DFT results

According to HSE06 hybrid DFT, the oxygen interstitial (O_i) in the vicinity of the SiO2–4H-SiC(1-100) interface (0.0 Å into the 4H-SiC from interface 2, bonded to 2 Si at charge +1, bonded to 2 Si at charge -2) (remark: one site in one model; one charge is only metastable; its rebonding leaves an atom further out short of a bond; the defect moves or rebonds away from this site; its depth differs with its charge; this method missed its lab check) has a defect level (0/-1) above E_V of 4H-SiC of 3.53 eV, a 0/-1 transition level below the CBM of 4H-SiC of -0.39 eV, a defect level (0/-1) above E_V of a-SiO2 of 5.98 eV and a trap level (0/-1) below E_C of a-SiO2 of 1.49 eV.